Computed values

GGA-PBEsol gives C4 Ga1 V8 (space group P6_3/mmc) a phonon-limited resistivity along the most conductive direction at room temperature of 24.65 micro-ohm cm, a maximum-to-minimum directional resistivity ratio of 7.46, a phonon-limited electrical resistivity at 77 K from the Ziman formula of 2.57 micro-ohm cm, a phonon-limited (1/ρ)(dρ/dT) at room temperature of 0.446 % per K, an electron momentum relaxation time at room temperature (Drude model) of 27.6 fs and a Drude plasma frequency ωp from PBEsol of 2.26 eV.